Compound  Space group  Method  Remark  Result
Si3Y  No. 139  MACE-MPA-0 (machine-learned potential)  -  average volume per atom 18 Å^3/atom
Co3SbSn2  No. 123  PBEsol+SOC  doubtful  density of electronic states g(E) within roughly 0.2 eV on either side of the Fermi level 1.169 states/eV per atom